DFT results

| Formula | Space group | Method | Remark | Energy of mixing from Hf3S2Se2Te2 and Zr3S2Se2Te2 in the C2 structure [meV/atom] |
|---|---|---|---|---|
| ZrHf2S2Se2Te2 | C2 | r2SCAN+rVV10 | doubtful: it includes the strain energy of another functional's geometry | 0.546 |